Task: estimate the r²SCAN+rVV10 with HSE06 band edges result for Ag2ZnSiS4(010) covered by AlInN2(110) [wurtzite (10-10)].
Answer: valence-band edge of AlInN2 above that of Ag2ZnSiS4 -0.428 eV and conduction-band edge of AlInN2 above that of Ag2ZnSiS4 -0.894 eV

Q: What does r²SCAN+rVV10 with HSE06 band edges give for SrMg2Sb2(10-11) covered by MoSe2(0001)?
A: The valence-band edge of MoSe2 above that of SrMg2Sb2 is -1.15 eV and the conduction-band edge of MoSe2 above that of SrMg2Sb2 is -1.04 eV.

Task: estimate the r²SCAN+rVV10 with HSE06 band edges result for Si(111) covered by BaSe(100), fit 3.
Answer: valence-band edge of BaSe above that of Si -1.69 eV and conduction-band edge of BaSe above that of Si -0.143 eV

Task: estimate the r²SCAN+rVV10 with HSE06 band edges result for BaSnO3(110) covered by orthorhombic BaTiO3(010), fit 2.
Answer: valence-band edge of BaTiO3 above that of BaSnO3 0.250 eV and conduction-band edge of BaTiO3 above that of BaSnO3 1.18 eV

Q: What does r²SCAN+rVV10 with HSE06 band edges give for Sb2Te3(0001) covered by K2O(111)?
A: The valence-band edge of K2O above that of Sb2Te3 is -0.0319 eV and the conduction-band edge of K2O above that of Sb2Te3 is 2.97 eV.

Q: What does r²SCAN+rVV10 with HSE06 band edges give for Si(110) covered by KMgF3(100), fit 3?
A: The valence-band edge of KMgF3 above that of Si is -5.32 eV and the conduction-band edge of KMgF3 above that of Si is 3.36 eV.

Task: estimate the r²SCAN+rVV10 with HSE06 band edges result for Ge(100) covered by Ba2ZrO4(001), fit 4.
Answer: valence-band edge of Ba2ZrO4 above that of Ge -2.35 eV and conduction-band edge of Ba2ZrO4 above that of Ge 1.59 eV

Q: What does r²SCAN+rVV10 with HSE06 band edges give for CaZrO3(001) covered by LaInO3(100)?
A: The valence-band edge of LaInO3 above that of CaZrO3 is 0.390 eV and the conduction-band edge of LaInO3 above that of CaZrO3 is -0.893 eV.

Task: estimate the r²SCAN+rVV10 with HSE06 band edges result for CdTe(111)B covered by VS4(11-1).
Answer: valence-band edge of VS4 above that of CdTe -0.490 eV and conduction-band edge of VS4 above that of CdTe -0.222 eV

Q: What does r²SCAN+rVV10 with HSE06 band edges give for ZrS3(001) covered by KHoS2(10-14) (remark: 4f levels left out)?
A: The valence-band edge of KHoS2 above that of ZrS3 is 0.991 eV and the conduction-band edge of KHoS2 above that of ZrS3 is 2.21 eV.

Q: What does r²SCAN+rVV10 with HSE06 band edges give for Pnma CaZrO3(001) on I-42d CuInSe2(110)?
A: The valence-band edge of CaZrO3 above that of CuInSe2 is -2.57 eV and the conduction-band edge of CaZrO3 above that of CuInSe2 is 2.32 eV.

Q: What does r²SCAN+rVV10 with HSE06 band edges give for Pmc21 AlInN2(100) [wurtzite (11-20)] on F-43m ZnSe(110)?
A: The valence-band edge of AlInN2 above that of ZnSe is -0.428 eV and the conduction-band edge of AlInN2 above that of ZnSe is -0.254 eV.

Task: estimate the r²SCAN+rVV10 with HSE06 band edges result for BeO(10-10) covered by KNdS2(10-14) (remark: 4f levels left out).
Answer: valence-band edge of KNdS2 above that of BeO 2.33 eV and conduction-band edge of KNdS2 above that of BeO -4.19 eV

Q: What does r²SCAN+rVV10 with HSE06 band edges give for BaSnO3(100) covered by KTbS2(0001), fit 3 (remark: 4f levels left out)?
A: The valence-band edge of KTbS2 above that of BaSnO3 is 2.09 eV and the conduction-band edge of KTbS2 above that of BaSnO3 is 2.65 eV.

Task: estimate the r²SCAN+rVV10 with HSE06 band edges result for I4122 CdAs2(100) on R-3c Al2O3(01-12), fit 2.
Answer: valence-band edge of CdAs2 above that of Al2O3 3.94 eV and conduction-band edge of CdAs2 above that of Al2O3 -3.34 eV

Q: What does r²SCAN+rVV10 with HSE06 band edges give for R-3m BaTiF6(01-12) on P42/mcm AgTaF6(110)?
A: The valence-band edge of BaTiF6 above that of AgTaF6 is -2.31 eV and the conduction-band edge of BaTiF6 above that of AgTaF6 is -0.866 eV.